First-principles data

Ir (Fm-3m), in compression along [110], other stresses relaxed by RPBE (remark: past the first instability in r2SCAN) => compressive Cauchy stress at a compressive strain of 20% 176.9 GPa, compressive Cauchy stress at a compressive strain of 21% 198.9 GPa, compressive Cauchy stress at a compressive strain of 22% 218.1 GPa, compressive Cauchy stress at a compressive strain of 24% 267.4 GPa, compressive Cauchy stress at a compressive strain of 26% 328.1 GPa, compressive Cauchy stress at a compressive strain of 28% 410.1 GPa